Simulation summary

When Sc(C2H5NO2)(OH)(H2O)4²⁺ (aq) (pentagonal bipyramidal, singlet, ligand bound by 2 carboxyl O, protonated at amine N; ligand, in any protonation state: glycinate) is calculated with B3LYP-D4/C-PCM with no outer waters, the smallest bond length r(Sc–O) to a ligand carboxyl group is 2.259 Å, the maximum Sc–O(carboxyl) bond distance is 2.274 Å, the Sc–O(hydroxide) bond distance is 1.926 Å, the shortest Sc–O(water) distance is 2.213 Å and the longest Sc–OH2 bond length is 2.248 Å.